Computed values

Compound & Space group & System & Theory & Remark & Result \\
\hline
CaIr$_2$O$_6$ (calcium iridium oxide) & P$\bar{3}$1m, no. 162 & - & LDA & - & computed electronic band gap 0.00 eV \\
Hf$_2$Ti$_2$BiSb (hafnium titanium bismuth antimonide) & I4mm, no. 107 & - & optB88-vdW & - & average DOS within approximately ±0.4 eV of the Fermi level 0.784 states/eV per atom \\
Zr7Mo & P4/mmm & on the lattice of Ta7Mo & HSE06 & - & average DOS within approximately ±0.2 eV of the Fermi level 1.082 states/eV per atom \\
In4AlN2Sb3 & R3m & - & r2SCAN & - & cell parameter a 4.090 angstrom; cell parameter along the c axis 52.26 angstrom; ρ$_{calc}$ 5.787 g/cm^3; average distance from each atom to its closest neighbor 2.368 angstrom \\
CoNiHg$_2$ intermetallic & P4/mmm, no. 123 & - & PET-OMat-S (machine-learned potential) & not the ground state & stiffness matrix element C44 65.34 GPa; Poisson's ratio ν$_H$ in the Hill approximation 0.402 \\
InAl$_4$BiSb$_4$ (indium aluminum bismuth antimonide) & Cm, no. 8 & - & PET-MAD-S 1.6+D3(BJ) (machine-learned potential) & - & ΔE$_f$ -0.16 eV per atom \\
Au$_2$CrO$_2$ (gold chromium oxide) & P$\bar{3}$m1, no. 164 & - & PBEsol & - & average volume per atom 12.8 Å^3/atom \\
Zr$_4$RhGe (zirconium rhodium germanide) & I422, no. 97 & - & PET-OMAD-S (machine-learned potential) & - & stiffness matrix element C44 48.87 GPa; Poisson's ratio ν$_H$ in the Hill approximation 0.357; longitudinal sound speed in the polycrystalline material 4.697 km/s; shear sound speed (polycrystalline) 2.214 km/s; Debye temperature Θ$_D$ from the average sound velocity 277.1 K \\
Hg7Se6Te & R3m & at 1.5 GPa & Stillinger-Weber (force field) & - & minimum optical phonon frequency ω$_{min}$ at the Γ point (imaginary modes negative) 18.12 cm-1 \\
C$_3$NTi$_4$V$_4$ & I4mm, no. 107 & - & MACE-MPA-0 (machine-learned potential) & without LO-TO splitting & highest phonon wavenumber at q = 0 (without LO–TO splitting) 634 cm-1 \\
W$_5$Mo$_4$ intermetallic & I4/mmm, no. 139 & under biaxial strain of -3% in the (100) plane & PBEsol & without LO-TO splitting & highest phonon wavenumber at q = 0 (without LO–TO splitting) 270 cm-1 \\
Sr$_2$PtGe (strontium platinum germanide) & Amm2, no. 38 & - & WC & doubtful: it includes the strain energy of another functional's geometry & ΔE$_f$ -0.73 eV per atom \\
GaAlSb2 & P3m1 & +2% uniaxial strain along [0001] & r2SCAN & - & E$_{strain}$ 3.934 meV per atom; uniaxial stress (+ tensile, − compressive) 2.186 GPa \\
L21 GaRu$_2$Ti & - & - & HISS & - & average volume per atom 13.6 Å^3/atom \\
AsBi$_3$Ga$_2$In$_2$ & Pmm2, no. 25 & - & PBEsol & - & average volume per atom 32.2 Å^3/atom \\
PbZn$_3$Se$_4$ (lead zinc selenide) & R3m, no. 160 & - & PBEsol & - & directionally averaged hole effective mass (harmonic mean) 0.485 m_e \\
Ni$_2$AgSn intermetallic & Cmcm, no. 63 & - & MACE-MPA-0 (machine-learned potential) & - & average volume per atom 14.9 Å^3/atom \\
BaCa2Ta2O8 & R3m & - & SevenNet-0 (machine-learned potential) & - & maximum phonon frequency at Γ (simulation cell) 936.5 cm-1 \\
F$_2$Fe$_2$OPb$_2$S$_2$ & I4/mmm, no. 139 & under biaxial strain of -3% in the (001) plane & PBEsol & without LO-TO splitting & highest phonon wavenumber at q = 0 (without LO–TO splitting) 627 cm-1 \\
TiVC (titanium vanadium carbide) & Cmmm, no. 65 & - & HISS & - & computed electronic band gap 0.00 eV \\
Tl$_3$Cd$_2$Cl$_7$ (thallium cadmium chloride) & I4/mmm, no. 139 & - & HSE06 & - & minimum optical phonon frequency ω$_{min}$ at the Γ point (imaginary modes negative) -26.43 cm-1 \\
ZnY$_2$O$_4$ (zinc yttrium oxide) & Fd$\bar{3}$m, no. 227 & - & HSE06 & - & average volume per atom 14.2 Å^3/atom \\
Mo3S5Te & Cm & - & r2SCAN+D3(BJ) & - & average volume per atom 19.2 Å^3/atom \\
RbLiZnSe$_2$ (rubidium lithium zinc selenide) & I$\bar{4}$m2, no. 119 & - & PET-OMAD-S+D3(BJ) (machine-learned potential) & - & polycrystalline shear modulus in the Voigt-Reuss-Hill approximation 22.37 GPa; Hill-averaged Young's modulus 55.09 GPa; stiffness matrix element C11 75.66 GPa; stiffness matrix element C12 14.00 GPa; stiffness matrix element C13 20.55 GPa; stiffness matrix element C33 49.75 GPa \\
Cd3Se2Te & C222 & - & LDA & doubtful: it includes the strain energy of another functional's geometry & ΔE$_f$ -0.45 eV per atom \\
V6CN5 & Amm2 & - & PET-MAD-S 1.6 (machine-learned potential) & - & average volume per atom 9.3 Å^3/atom \\
SSeTi & P3m1, no. 156 & - & LDA & doubtful: it includes the strain energy of another functional's geometry & ΔE$_f$ -1.29 eV per atom \\
body-centered cubic niobium metal & - & under biaxial strain of +1% in the (001) plane & r2SCAN & - & in-plane ρ$_0$ × λ (⊥ c) 4.041 10⁻¹⁶ Ω m²; ρ$_0$ × λ (∥ c) 3.919 10⁻¹⁶ Ω m²; E$_{strain}$ 2.753 meV per atom; average in-plane stress (tensile positive) 2.126 GPa \\
MoZn$_6$ intermetallic & Fm$\bar{3}$m, no. 225 & - & PBEsol & - & average DOS within approximately ±0.2 eV of the Fermi level 0.727 states/eV per atom \\
ordered MgS$_{0.5}$Se$_{0.25}$Te$_{0.25}$ & Amm2, no. 38 & - & PET-OMat-S+D3(BJ) (machine-learned potential) & - & ΔE$_f$ -1.22 eV per atom \\
Mn$_3$Pt$_2$ intermetallic & P4/mmm, no. 123 & - & PBEsol & not the ground state; doubtful & ΔE$_f$ -0.14 eV per atom \\
Ca$_2$IO$_6$Tl & R3, no. 146 & - & r2SCAN & without LO-TO splitting & highest phonon wavenumber at q = 0 (without LO–TO splitting) 689 cm-1 \\